ZrNbAl6 (Cmmm) by PBEsol → ρ(300 K) 16.0 μΩ cm
YScHf (I4mm) by rVV10 (remark: doubtful: it includes the strain energy of another functional's geometry) → heat of formation 0.11 eV per atom